Calculated properties

- Ga4Se2Te3S (P1): BLYP (remark: doubtful: it includes the strain energy of another functional's geometry) formation energy -0.4 eV per atom
- LiTcF6 (Fm-3m, #225): rSCAN formation energy -2.4 eV per atom
- Na2TeO4 (I4/mmm): LDA (remark: doubtful: it includes the strain energy of another functional's geometry) formation energy -1.6 eV per atom; vs lab value: Na2TeO4 (phase not stated): formation enthalpy -1270.7 kJ/mol (298 K)
- Ba2SrCa (F-43m, #216): AM05+SOC formation energy 0.0 eV per atom
- Ga2Al5InN8 (Pm, #6): r²SCAN formation energy -1.2 eV per atom
- YMn2GeSi (I4mm): AM05 formation energy -0.6 eV per atom
- Mg3La3Cu2AuZn3 (Imm2): AM05 (remark: doubtful: it includes the strain energy of another functional's geometry) formation energy -0.2 eV per atom
- Ba2As (Fm-3m, #225): r2SCAN+D3(BJ) formation energy -1.1 eV per atom
- YScO3 (Imma, #74): HSE06 (remark: doubtful: it includes the strain energy of another functional's geometry) formation energy -3.7 eV per atom
- Nb4Cu (Fmmm): PET-OMat-S (machine-learned potential) formation energy 0.0 eV per atom
- Sc2MoN4 (Fddd, #70): MACE-MPA-0+D3(BJ) (machine-learned potential) formation energy -1.2 eV per atom
- SnCuP (P-62m, #189): LDA (remark: doubtful: it includes the strain energy of another functional's geometry) formation energy 0.2 eV per atom
- YSc2GaN4 (Pmm2, #25): PET-OMAD-S (machine-learned potential) formation energy -1.4 eV per atom
- Zr2Se (P-3m1, #164): GGA-PBEsol formation energy -0.9 eV per atom
- V3Pd (Cmmm, #65): GGA-PBEsol formation energy -0.1 eV per atom
- FeB-type HfSi (Pnma, #62): HSE06 (remark: doubtful: it includes the strain energy of another functional's geometry) formation energy -0.9 eV per atom; vs lab value: formation enthalpy -142.26 kJ/mol
- Ba2PI (P-3m1): GGA-PBEsol formation energy -1.5 eV per atom
- Mg3Rh2PdIn3 (P-62m, #189): MS2 formation energy -0.4 eV per atom
- SnSi3 (Pmn2_1, #31): PET-OMat-S (machine-learned potential) formation energy 0.1 eV per atom
- MgCdZnTeSe2 (C2, #5): HSE06 formation energy -0.9 eV per atom
- Ti4NbCo5 (P4/mmm): MS-B86bl (remark: doubtful: it includes the strain energy of another functional's geometry) formation energy -0.4 eV per atom
- Ti3VSi4 (Pmmm, #47): LDA formation energy -0.6 eV per atom
- MgTaN2 (I4_1/amd, #141): r2SCAN+rVV10 (remark: doubtful: it includes the strain energy of another functional's geometry) formation energy -1.4 eV per atom
- AgBiOTe (P4/nmm, #129): MS-B86bl formation energy -0.5 eV per atom